First-principles data

Formula, Space group, Case, Method, Formation energy per atom [eV atom⁻¹], measured
orthorhombic LiMgMnIn12Ga2As16, Fmm2, -, r2SCAN+rVV10, -0.4, -
hexagonal potassium fluoride (KF), P6_3/mmc, -, r2SCAN+rVV10, -3.0, KF (Fm-3m): formation enthalpy = -563 kJ/mol (standard enthalpy)
tetragonal Ac2CoO4, I4/mmm, -, r2SCAN meta-GGA, -2.9, -
monoclinic Cu2Ga2W3MoO16, Pc, -, HSE06 hybrid DFT, -1.8, -
BaGeP2, P41212, -, r2SCAN meta-GGA, -0.7, -
tetragonal ScTaC2, I4_1/amd, -, r2SCAN meta-GGA, -0.8, -
CaMgMo6Se8, P-1, -, r2SCAN meta-GGA, -0.9, -
orthorhombic Rb2CuNbTe4, Fddd, -, r2SCAN+rVV10, -0.8, -
LiTlCuInS4, I-4, -, r2SCAN meta-GGA, -0.7, -
tetragonal NbGaAl2, I4/mmm, -, r2SCAN meta-GGA, -0.5, -
triclinic Ca16La7Sb8AsO48, P1, -, r2SCANh, -2.8, -
VCoAs, Pnma, -, r2SCAN meta-GGA, -0.4, -
orthorhombic CoAl4, Cmmm, -, r2SCAN meta-GGA, -0.2, CoAl4 (phase not stated): formation enthalpy = -38.5 kcal/mol (298 K)
tetragonal Sc4SnSe3, P4/nmm, -, r2SCAN+rVV10, -1.5, -
orthorhombic Pd38Zn6As, Amm2, -, r2SCAN meta-GGA, -0.2, -
cubic Tm3Ni6Al2, Im-3m, -, r2SCAN meta-GGA, -0.6, -
tetragonal cesium calcium phosphate (CsCaPO4), I-4, -, r2SCAN meta-GGA, -2.8, -
Pd2ZnAl, I4/mmm, -, r2SCAN meta-GGA, -0.7, -
orthorhombic barium ruthenate (BaRuO3), Pmn2_1, -, r2SCAN meta-GGA, -2.0, -
tetragonal ZrTiGe, P4/nmm, nonmagnetic calculation, r2SCAN meta-GGA, -0.8, -
AgI, C2/c, -, HSE06+D3, -0.2, "AgI (phase not stated): formation enthalpy = -61.84 kJ/mol, or -0.3205 eV/atom (298 K)"
BiO(HCO3), P21/c, -, r2SCAN+rVV10, -1.4, -
monoclinic AgCu2O4, P2_1, -, r2SCAN meta-GGA, -0.5, -
monoclinic CuGaW2O8, C2/c, -, HSE06 hybrid DFT, -1.8, -